Crystal	System	Theory	Remark	Thermodynamic threshold energy at 0 K [eV]
gas-phase dissociative electron attachment e⁻ + TaCl4(hfac) → TaCl3(hfac) + Cl⁻	hfac: hexafluoroacetylacetonato	ωB97M-V//ωB97X-D3(BJ)	not checked against measurements	-0.25
gas-phase dissociative ionization e⁻ + Co(MeCp)(chd) → Co(chd) + MeCp⁺ + 2 e⁻	chd: 1,3-cyclohexadiene	r2SCAN-D4//ωB97X-D3(BJ)	not checked against measurements; the double hybrid and the other functionals disagree; a ground state's spin is unsure	12.33
the gas-phase dissociative electron attachment e⁻ + Sb(OH)(OiPr)2 → Sb(OiPr)2 + OH⁻	-	ωB97M-V//ωB97X-D3(BJ)	not checked against measurements	2.12
gas-phase dissociative electron attachment e⁻ + La(NMe2)2(OH) → La(NMe2)(OH)⁻ + NMe2	-	B2GP-PLYP-D3(BJ)//ωB97X-D3(BJ)	not checked against measurements	2.78